Computed values

| compound | symmetry | system | method | remark | result |
|---|---|---|---|---|---|
| monoclinic hafnium(IV) oxide | - | Se-for-O substitution, charge -1, spin 1/2, on the O site with 3 Hf at a mean 2.08 Å, about C1 symmetry, nucleus: O with 3 Hf at 2.03 to 2.18 Å, 2.18 Å from the atom with the most spin | DD-PBE0 on HSE06 geometries | - | isotropic ¹⁷O hyperfine coupling a -3.09 MHz; axial ¹⁷O hyperfine coupling b (A∥ = a + 2b) -2.33 MHz; quadrupole coupling eQVzz/h of ¹⁷O 1.76 MHz; net spin on the atom (in its Voronoi cell) 0.051 electrons |
| magnesium monoxide | - | defect pair of a F-for-O substitution and a B-for-Mg substitution, charge 0, Cs symmetry, local vibrational mode: the 2nd highest of 2, an asymmetric O-B-O stretch | r²SCAN | - | share of the mode's kinetic energy (on the defect's B) 0.51; share of the mode's kinetic energy (on an O 1.47 Å from the defect's B, the higher in share of 2 such) 0.16; share of the mode's kinetic energy (on an O 1.47 Å from the defect's B, the lower in share of 2 such) 0.15; share of the mode's kinetic energy (on a Mg 2.30 Å from the defect's B) 0.02; angle of the motion from a ⟨110⟩ direction (for the defect's B) 2 degrees |
| decomposition of chemisorbed or physisorbed CNH2 to surface-bound CNH and H on Al/Ru-terminated RuAl(110) | - | - | r2SCAN+rVV10//rev-vdW-DF2 | the same calculation in rev-vdW-DF2 missed its lab check; the slab's lower magnetic state isn't used | activation barrier from the adsorbed reactant 1.34 eV |
| single Ta atom on freestanding pristine monolayer PtSe2 in the 1T phase | - | - | r2SCAN+rVV10 | this method missed its lab check; may not be converged; at its deepest site the atom has taken the place of one Pt, which it pushed off | binding energy (at its deepest site, against the free atom, positive if bound) 7.39 eV; energy relative to bulk Ta (at its deepest site) 0.91 eV |
| a-InGaZnO (In:Ga:Zn = 1:2:1) | - | In atom (bonded to 6 O; 3.53 Å from the defect) at interstitial H (charge -1; as a hydroxyl; nearest metals Ga at 2.4 Å, Ga at 2.5 Å, In at 3.1 Å, Ga at 3.3 Å and Ga at 3.3 Å) | LAK on r2SCAN geometries | such values missed their lab check, which had only other elements; a learned potential made the glass; metals trap two of the electrons, and in HSE06 such forms are almost never as stable as charge +1; includes a lasting rearrangement of the glass | quadrupole coupling C_Q of ¹¹⁵In -200 MHz |
| F-43m SiGe containing 3.7×10²⁰ cm⁻³ of Mn_Si defects (1.56% of Si sites) | - | ordered alloy, periodic array of neutral dopants, at the undoped r2SCAN lattice, no spin-orbit coupling | r²SCAN | not checked against measurements; its carriers are neither clearly free nor bound; the valence band edge is ill-defined | calculated mean energy of the majority-spin impurity band in the gap (above the valence band edge) 0.32 eV; calculated bottom of the majority-spin impurity band in the gap (above the valence band edge) 0.11 eV; calculated top of the majority-spin impurity band in the gap (above the valence band edge) 0.51 eV; filling of the majority-spin impurity band in the gap 3 %; share on Mn of the majority-spin impurity band in the gap 19 %; share on Mn's neighbors of the majority-spin impurity band in the gap 29 % |
| amorphous In-Ga-O with In:Ga = 1:5 | - | Ga atom (bonded to 5 O; 3.56 Å from the defect) at an O vacancy (charge +2; the missing O was bonded to 3 Ga; nearest metals Ga at 2.1 Å, Ga at 2.5 Å, Ga at 2.8 Å, Ga at 3.1 Å and Ga at 3.2 Å) | r²SCAN | not checked against measurements; a learned potential made the glass; without the cell's charged background, about 0.2 eV higher per unit of positive charge; with the core hole its sign may differ | initial-state Ga 1s binding-energy shift (relative to its element's mean in the defect-free film) -0.08 eV; initial-state Ga 1s binding-energy shift (relative to the same atom without the defect) -0.07 eV |
| amorphous In-Ga-O with In:Ga = 3:1 | - | O atom (bonded to 2 In and 1 Ga; 3.90 Å from the defect) at interstitial H (charge -1; as a hydroxyl; nearest metals In at 2.3 Å, In at 2.4 Å, In at 2.7 Å, In at 2.9 Å and In at 2.9 Å) | LAK on r2SCAN geometries | such values missed their lab check; a learned potential made the glass; metals trap two of the electrons, and in HSE06 such forms are almost never as stable as charge +1 | quadrupole coupling C_Q of ¹⁷O 4.18 MHz |
| m-zirconium(IV) oxide | - | native O interstitial, net spin 1 μB at charge -1 and 0 μB at charge -2 | HSE06 | one charge is never the lowest (negative U); the host also self-traps holes; such barriers missed their lab check, and real ones can be far lower | Marcus capture barrier (hole capture at charge -2) 0.02 eV |
| dissociation of adsorbed Al(N(CH3)3) into adsorbed Al and adsorbed N(CH3)3 on the Al-terminated Ni2Al3(10-11) surface | - | - | r2SCAN+rVV10//rev-vdW-DF2 | this method puts whole depositions too far uphill | reaction energy (each species adsorbed separately) -0.04 eV |
| gas-phase reaction PtI2 → PtI + I | - | - | a collision-limit estimate on CCSD(T)//PBE0-D3(BJ) | not checked against measurements; spin-orbit coupling is treated only roughly; a large T1 diagnostic; the program warned about an electronic state | log10 of an upper bound on the high-pressure rate constant in s⁻¹ (200 °C) -8.5; log10 of an upper bound on the high-pressure rate constant in s⁻¹ (300 °C) -4.1; log10 of an upper bound on the high-pressure rate constant in s⁻¹ (400 °C) -0.9 |
| unpassivated Ge(100) reconstructed into asymmetric dimers with p(2×2) periodicity | - | band of the antisymmetric deformation of CH3 bonded to C (mixed with the antisymmetric deformation of CH3 bonded to N; scissor of CH2 bonded to C and N; 9 modes per cell) at the reacting site after the step Hf(NEtMe)4 → Hf(NEtMe)3* + NEtMe*, 1.3 nm² cell | rev-vdW-DF2 | the product may have lower forms | harmonic wavenumber (intensity-weighted mean) 1424 cm-1 |
| gaseous ZnMe(hmds) | - | name: (bis(trimethylsilyl)amido)(methyl)zinc | binary-encounter-Bethe (BEB) theory on G0W0 levels//ωB97X-D3(BJ) | not checked against measurements | total electron-impact ionization cross section at 10 eV 0.206 Å²; total electron-impact ionization cross section at 12 eV 1.32 Å²; total electron-impact ionization cross section at 15 eV 4.86 Å²; total electron-impact ionization cross section at 20 eV 12.8 Å²; total electron-impact ionization cross section at 30 eV 23.9 Å²; total electron-impact ionization cross section at 50 eV 32.5 Å² |
| Al on Hf's site near the interface of monoclinic HfO2(001) on amorphous SiO2 | - | 0.6 Å into the monoclinic HfO2 from interface 2, at a site bonded to 7 O | HISS | one site in one model; involves a charge at which the stack's own anions bond to each other; the same calculation in HSE06 missed its lab check | transition level above valence band of monoclinic HfO2 (+1/0) 1.60 eV |
| amorphous Ga-Zn-O with Ga:Zn = 1:1 | - | O atom (bonded to 3 Ga; 2.95 Å from the defect) at an O vacancy (charge +2; the missing O was bonded to 2 Ga and 1 Zn; nearest metals Ga at 1.9 Å, Zn at 2.0 Å, Ga at 2.7 Å, Ga at 3.3 Å and Zn at 3.4 Å) | HSE06 on r2SCAN geometries | such values missed their lab check; a learned potential made the glass | quadrupole coupling C_Q of ¹⁷O 6.20 MHz |
| O interstitial in amorphous In-Ga-O (In:Ga = 1:2) | - | - | DD-PBE0 | a learned potential made the glass; not checked against measurements; it may sooner change its charge at most sites; a lower hop is often missed | standard deviation over sites of the lowest single-hop barrier (charge 0, the O-O bond passes to another pair of O) 0.20 eV |
| NiCl adsorbed on Ni-terminated δ-Ni2Si(100) (axes b < a < c) precovered with 22.9 Ni per nm² | - | 1.05 nm² cell | r2SCAN+rVV10//rev-vdW-DF2 | the same calculation in rev-vdW-DF2 missed its lab check on clean surfaces; may include the slab's own magnetism | formation energy (against Ni(s), HCl(g) and H2(g)) -1.68 eV; change in adsorption energy from the clean surface (positive if weaker) -0.23 eV |
| amorphous In-Ga-Zn oxide (In:Ga:Zn = 3:2:1) | - | O atom (of those within 4 Å) whose 1s level changes most at an O vacancy (charge 0) | r²SCAN | such values missed their lab check; a learned potential made the glass; some sites may ionize in a larger cell; some sites aren't minima in HSE06; some sites include a lasting rearrangement of the glass | size of the quadrupole coupling C_Q of ¹⁷O (mean over 32 sites) 4.10 MHz; size of the quadrupole coupling C_Q of ¹⁷O (lowest of 32 sites) 1.98 MHz; size of the quadrupole coupling C_Q of ¹⁷O (highest of 32 sites) 5.84 MHz; scatter (1σ) of the size of the quadrupole coupling C_Q of ¹⁷O (over 32 sites) 1.22 MHz; size of the quadrupole coupling C_Q of ¹⁷O (mean over the 7 sites where it's bonded to 2 In and 1 Ga) 4.49 MHz; size of the quadrupole coupling C_Q of ¹⁷O (mean over the 3 sites where it's bonded to 3 In) 5.26 MHz |
| beta-gallium sesquioxide | - | defect pair of a Sn-for-Ga substitution and an In-for-Ga substitution, charge +1, on the Ga site with 6 O at 1.94 to 2.07 Å | r²SCAN | such values missed their lab check | initial-state O 1s binding-energy shift from the perfect crystal (mean over 2 atoms 1.4 Å from the defect's centre) 0.68 eV; initial-state O 1s binding-energy shift from the perfect crystal (one atom 2.5 Å from the defect's centre, the lower in value of 2 sorts there) 0.33 eV; initial-state O 1s binding-energy shift from the perfect crystal (one atom 2.5 Å from the defect's centre, the higher in value of 2 sorts there) 0.79 eV; initial-state O 1s binding-energy shift from the perfect crystal (one atom 2.6 Å from the defect's centre, the lower in value of 2 sorts there) 0.34 eV; initial-state O 1s binding-energy shift from the perfect crystal (one atom 2.6 Å from the defect's centre, the higher in value of 2 sorts there) 0.70 eV; initial-state O 1s binding-energy shift from the perfect crystal (one atom 3.3 Å from the defect's centre, the lower in value of 2 sorts there) 0.16 eV |
| Ru(10-10) with 6.5 Cl/nm² on the terrace | - | etch step *RuO2Cl + *Cl → RuO2Cl2(g) (the Ru is an adatom, and takes Cl from the terrace), 0.92 nm² cell | transition-state theory on RPBE//r2SCAN+rVV10 | not checked against measurements; a higher saddle may lie on the way; its electronic state is in doubt; r2SCAN+rVV10's magnetism here may be an artefact; the products lie above the transition state; the saddle may be that of another motion | log10 of the rate constant of crossing the barrier in s⁻¹ (25 °C) -3.5; log10 of the rate constant of crossing the barrier in s⁻¹ (250 °C) 3.4; log10 of the rate constant of crossing the barrier in s⁻¹ (600 °C) 7.1 |
| elementary step CH3CH(CH3)OH* → CH3CH(CH2)OH* + H* on Cl-covered Mo(110) with 8.0 preadsorbed Cl atoms per nm² | - | 1.12 nm² cell | optB88-vdW//rev-vdW-DF2 | the same calculation in rev-vdW-DF2 missed its lab check on clean surfaces' barriers; the barrier may be too high, as the path starts above the reactants' lowest state; the layer rearranges into a higher form than its reference, and a lower one may exist | energy of the transition state relative to the gas-phase reactant 1.15 eV; energy of the transition state less that on the clean surface, both relative to the gas 1.46 eV |
| HF2⁻ attack on Si(SiH3)3-H (a cluster representing silicon) with Si–H cleavage in water | - | 6 further explicit waters, etchant at 1 mol/L, associative path | PBE0-D3(BJ)/SMD//B3LYP-D4 | this method missed its lab check; the change with temperature is unreliable | log10 of the Eyring rate per bond in s⁻¹ (80 °C, 1 mol/L of etchant) -3.3 |
| tetragonal dititanium nitride | P42/mnm, No. 136 | bound I–vacancy pair, with the vacancy on the Ti site,, I next to 8 Ti and 2 N, host N displaced off the lattice sites, including the vacancy's formation, I taken from HI with release of H2, removed Ti referred to the pure element | r2SCAN+rVV10 on rescaled r2SCAN geometries | not checked against measurements | solution energy (without zero-point energy) 5.09 eV; solution energy (with zero-point energy from r2SCAN) 5.11 eV |
| bare Ir(111) surface | - | band of the rock of CH3 bonded to Si (mixed with the antisymmetric Si-C stretch of CH3 bonded to Si; the 2nd highest in wavenumber of 3 such; 2 modes per cell) at the reacting site after the step SiMe3* → SiMe2* + Me* (earlier: SiMe3(NMe2) dissociates at its bond to NMe2), 1.0 nm² cell | r2SCAN+rVV10 | the product may have lower forms | share of the named motion in the band 72 % |